DFT results

Calculations on CuZn(110) on BN(0001) (layered boron nitride structure) with r2SCAN+rVV10 (remark: this method failed its lab check) yield a work of separation of 0.38 J/m², a work of adhesion (at most twice the metal's surface energy) of 0.38 J/m² and a contact angle of 140 degrees.
With a dielectric-dependent hybrid + SOC, we obtain for the β-AlGaO<sub>3</sub>–β-Al<sub>1.5</sub>In<sub>0.25</sub>Ga<sub>0.25</sub>O<sub>3</sub> heterointerface, coherently strained to (001)-oriented β-AlGaO<sub>3</sub> (remark: this method failed a lab check: barrier for holes) a hole barrier from the first layer into the second of 0.096 eV.
Calculations on titanium disilicide (010) [Cmcm] on top of palladium(100) [Fm-3m] with r2SCAN+rVV10 yield a work of separation of 4.61 J/m², a shortest distance across of 2.29 Å and a contact potential of -0.96 eV.
Calculations on the iridium(001)/TiO2-ended barium titanate (001) (cubic perovskite type) interface with r2SCAN+rVV10 (remark: this method failed a lab check: a work of adhesion's change between two substrates) yield a work of separation of 1.88 J/m², a work of adhesion (at most twice the metal's surface energy) of 1.88 J/m² and a contact angle of 118 degrees.
Calculations on aluminum arsenide (111)A [F-43m] on AgScSe<sub>2</sub>(0001) [P-3m1] with r2SCAN+rVV10 with HSE06 band edges yield a valence offset (film less substrate) of 0.29 eV and a conduction offset (film less substrate) of 0.92 eV.
Calculations on lanthanum lutetium oxide (001) [Pnma] on top of ruthenium aluminide (110) [Pm-3m] with r2SCAN+rVV10 (remark: this method missed its lab check) yield a static permittivity of the film's bulk crystal along the normal of 27.9 and an electronic permittivity of the film's bulk crystal along the normal of 4.51.
With r2SCAN+rVV10, we obtain for WSeS on MoSe2 a binding energy of 17.45 meV/Å², a spacing of 3.47 Å and an interface dipole of 0.031 eV.
Calculations on gallium nitride (10-10) with a BePd overlayer with r²SCAN yield an interface energy of 1.48 J/m².
Calculations on a film of Sc<sub>0.5</sub>Zr<sub>0.5</sub>O<sub>1.5</sub>N<sub>0.17</sub> on gallium nitride with r²SCAN (remark: a learned potential made the glass) yield an insulator density of 4.468 g/cm³ and an insulator's optical permittivity of 4.627.
Calculations on germanium telluride (111) [Fm-3m] on top of BaCu<sub>2</sub>Se<sub>2</sub>(101) [Pnma] with r2SCAN+rVV10 yield a work of separation of 0.70 J/m², a shortest distance across of 2.35 Å and an interface dipole of 0.34 eV.
With r2SCAN+rVV10 with HSE06 band edges, we obtain for tellurium(10-10) [P3<sub>1</sub>21] on ruthenium diantimonide (010) [Pnnm] a valence offset (film less substrate) of 0.33 eV and a conduction offset (film less substrate) of 0.22 eV.
Calculations on the gallium arsenide–Ga<sub>0.5</sub>In<sub>0.5</sub>P heterointerface, coherently strained to (110)-oriented GaAs with HSE06 + SOC yield an electron barrier from the first layer into the second of 0.179 eV, a hole barrier from the first layer into the second of 0.462 eV, a calculated first layer's gap of 1.304 eV and a calculated second layer's gap of 1.945 eV. In the lab, the interface of Ga0.5In0.5P with GaAs shows a valence band offset of 262 meV (GaAs's edge is the higher, film, lattice-matched, from band gap difference of 483 meV minus measured conduction band offset, infrared intersubband absorption). In the lab, the interface of GaAs with Ga0.5In0.5P shows a conduction band offset of 0.1 eV (Ga0.5In0.5P's edge is the higher, film, random alloy, type I, approximate, high-pressure photoluminescence).
Calculations on the yttrium indium oxide–Pb<sub>0.5</sub>Ca<sub>0.5</sub>ZrO<sub>3</sub> heterointerface, coherently strained to (001)-oriented PbHfO<sub>3</sub> with a dielectric-dependent hybrid + SOC (remark: this method failed a lab check: barrier for electrons) yield an electron barrier from the first layer into the second of 0.572 eV.
With r²SCAN, we obtain for a film of Ta<sub>0.7</sub>Zr<sub>0.3</sub>O<sub>2.35</sub> on gallium nitride (remark: a learned potential made the glass) an insulator density of 6.533 g/cm³ and an insulator's optical permittivity of 4.086.
Calculations on germanium(100) with a Zr<sub>3</sub>Au overlayer with r²SCAN yield an interface energy of -0.30 J/m².
With r²SCAN, we obtain for Cl as an interstitial at the interface of Si0.5Ge0.5 on Si(110) (0.6×10¹⁴ per cm²) (remark: the alloy is an ordered stand-in) a segregation energy (from the interior of Si) of -0.24 eV and a segregation energy (from the interior of Si0.5Ge0.5) of 0.04 eV.
With HSE06, we obtain for N in place of Si at the interface of NiSi(101) on Si(111) (1.95×10¹⁴ per cm²) (remark: another sort of site lies lower; an idealized interface; the same calculation in r2SCAN failed its lab check) an electron barrier of 0.81 eV and a hole barrier of 0.35 eV.
With HSE06 with r2SCAN's spin-orbit shift, we obtain for a bilayer with tin diselenide on top of zirconium nitride iodide a calculated lower sheet's gap of 1.168 eV and a calculated upper sheet's gap of 1.452 eV.
Calculations on the InSb0.0625P0.9375–AlSb0.6875P0.3125 heterointerface, coherently strained to (110)-oriented InSb0.0625P0.9375 with HSE06 + SOC yield an electron barrier from the first layer into the second of 0.599 eV, a hole barrier from the first layer into the second of -0.362 eV, a calculated first layer's gap of 1.106 eV and a calculated second layer's gap of 1.343 eV.
With r2SCAN+rVV10 with HSE06 band edges, we obtain for a copper(111) [Fm-3m]/hafnium silicate (100) [I4<sub>1</sub>/amd] Schottky contact (remark: this method failed a lab check: a barrier's change between two metals on one substrate) an electron barrier of 2.69 eV and a hole barrier of 4.60 eV.
Calculations on Ga<sub>2</sub>AsSb(110) with a diiridium phosphide overlayer with r2SCAN with HSE06 band edges (remark: this method failed its lab check) yield an electron barrier of 0.25 eV and a hole barrier of 0.16 eV.
With r2SCAN+rVV10, we obtain for trinickel phosphide (110) [I-4] on top of cobalt distannide (101) [I4/mcm] a work of separation of 2.00 J/m², a shortest distance across of 2.25 Å and a contact potential of 0.46 eV.
With r2SCAN+rVV10, we obtain for I4/mmm Mn3Ga(001) on I4/mmm BaO2(001) a shortest distance across of 2.08 Å and an interface dipole of -0.35 eV.
Calculations on Cr(110) on MgSiN2(100) (β-NaFeO2 structure) with r2SCAN+rVV10 (remark: this method failed its lab check) yield a work of separation of 2.66 J/m², a work of adhesion (at most twice the metal's surface energy) of 2.66 J/m² and a contact angle of 99 degrees.
With r²SCAN, we obtain for AlNi in contact with silica (remark: a learned potential made the glass) an effective work function of 4.112 eV, a work function of the parted electrode of 4.335 eV and a unrelaxed work of separation of 0.669 J/m².
Calculations on molybdenum(100) [Im-3m] on top of lutetium niobate (110) [C2/c] with r2SCAN+rVV10 yield a shortest distance across of 2.05 Å and an interface dipole of 1.44 eV.
Calculations on amorphous TiO2 on InGaSb2 with r2SCAN with hybrid band edges (remark: a learned potential made the glass; this method failed its lab check) yield an electron barrier of 1.469 eV and a hole barrier of 3.071 eV.
Calculations on crystalline Nb<sub>3</sub>W in contact with hafnium oxide, with 7 interfacial O atoms per nm² with r²SCAN (remark: a learned potential made the glass; this method failed its lab check) yield an effective work function of 4.186 eV.
Calculations on calcium pyrovanadate (001) [P-1] on top of copper indium sulfide (110) [I-42d] with r2SCAN+rVV10 yield a work of separation of 0.57 J/m², a shortest distance across of 2.23 Å and an interface dipole of -1.09 eV.
With r2SCAN+rVV10 with HSE06 band edges, we obtain for a bilayer with tungsten disulfide on top of lead iodide (remark: this method failed a lab check: barrier for holes) a hole barrier from the lower sheet into the upper of -0.942 eV.
Calculations on O-terminated diamond(100) with a hafnium overlayer with r²SCAN yield an interface energy of -6.00 J/m².
With r2SCAN+rVV10 with HSE06 band edges, we obtain for Fd-3m TiW(100) [bcc (100)] on P-3m1 HfS2(0001) (remark: this method failed a lab check: a barrier's change between two metals on one substrate) an electron barrier of 0.27 eV and a hole barrier of 1.58 eV.